{"compound": "Mg2Si2AsP3", "space_group": "C2", "method": "phonons at Γ and the response to a field (r²SCAN)", "zero-frequency dielectric constant ε(0) given to AMSET": 10.3, "polar phonon effective energy ħω_eff [meV]": 52}
{"compound": "petzite Ag3AuTe2", "system": "(110) face", "method": "r2SCAN meta-GGA", "ionization potential [eV]": 4.81}
{"compound": "monoclinic barium iridium oxide Ba2Ir3O8", "space_group": "#12", "system": "(110) face", "method": "r2SCAN meta-GGA", "surface energy γ [J/m^2]": 0.80}
{"compound": "Sc4TeS2", "space_group": "Cmcm", "method": "r²SCAN+rVV10", "spectral width of the hyperbolic region [eV]": 0.00, "chroma √(a*² + b*²)": 11, "CIE 1976 lightness (L*)": 77, "a* (redness/greenness)": -1, "color coordinate b*": 11, "lowest plasma energy Ep over electric-field directions [eV]": 1.84}
{"compound": "rhombohedral MgZnTeSe", "space_group": "#160", "system": "(11-20) face", "method": "r2SCAN meta-GGA", "surface energy γ [J/m^2]": 0.42}
{"compound": "monoclinic gallium selenide Ga6Se7", "space_group": "#11", "method": "r2SCAN meta-GGA", "density [g cm⁻³]": 5.13, "energy relative to competing phases [meV per atom]": 185, "atomization energy per atom [eV atom⁻¹]": 3.18}
{"compound": "orthorhombic Sr-Pt-Zn compound SrPtZn", "space_group": "#62", "system": "(101) face", "method": "r2SCAN meta-GGA", "surface energy γ [J/m^2]": 0.66}
{"compound": "monoclinic magnesium cadmium selenide Mg2CdSe3", "space_group": "#9", "method": "ensemble Monte Carlo (on r²SCAN's valleys corrected by HSE06)", "electron drift velocity reduction from E_peak to 2E_peak [%]": 34, "peak electron drift velocity [10⁷ cm/s]": 1.76, "field E at which electron vd reaches 90% of v_max [kV/cm]": 51, "Monte Carlo electron mobility along the field [cm² V⁻¹ s⁻¹]": 390, "threshold field Eth for peak electron velocity [kV/cm]": 66, "mean electron energy ⟨E⟩ (F = 100 kV/cm) [eV]": 0.819}
{"compound": "chalcopyrite CuGaTe2", "system": "(110) face", "method": "r²SCAN+rVV10", "surface energy γ [J/m^2]": 0.50}
{"compound": "tetragonal Pd2SeS", "space_group": "#81", "method": "r²SCAN+rVV10", "magnetization M [Bohr magnetons per atom]": 0.00}
{"compound": "monoclinic Ag2GeS3", "space_group": "#9", "method": "r2SCAN meta-GGA", "density [g cm⁻³]": 4.79, "energy relative to competing phases [meV per atom]": 7, "atomization energy per atom [eV atom⁻¹]": 3.37, "measured": "Ag2GeS3 (orthorhombic, Cmc21): density 4.82 g/cm³ (experimental)"}
{"compound": "orthorhombic Cd(NH2)I", "space_group": "#51", "method": "HSE06 hybrid DFT", "calculated electronic band gap [eV]": 3.42}